According to r²SCAN+rVV10, AsCd2Sb (P2_1/c) has a shear modulus of 23 GPa and a Young's modulus of 61 GPa.
According to r²SCAN+U, with independent particles, BiCoO5Rh2 (Cmcm) has a film's extinction coefficient k at 365 nm of 1.26 and a film's refractive index n at 365 nm of 2.63.
At the DFT-HSE06 level, B2Li12O16P6 (P2_1) shows a calculated band gap of 1.9 eV.
At the r²SCAN+U level, FeO5Si2 (Cccm) shows a formation energy of -2.7 eV/atom.
According to DFT-r2SCAN, α-P3N5 (C2/c) has a formation energy of -0.4 eV/atom. Measurements on P3N5 (phase not stated) find a formation enthalpy of -71.4 kcal/mol, or -0.387 eV/atom (298 K).
At the DFT-r2SCAN level, CdHgO4Tl2 (P4/mmm) shows a contrast of the reflectance between polarisations at 633 nm of 29 points and a redness a* less yellowness b* of 21.
According to DD-r²SCANH with spin-orbit coupling, beta-NaFeO2-type zinc germanium dinitride has a calculated band gap of 3.7 eV. When it is measured, the band gap is 3.4 eV (direct).
At the DFT-r2SCAN level, AlO3Tl (P6_3/mmc) shows a volume of 12 Å³/atom.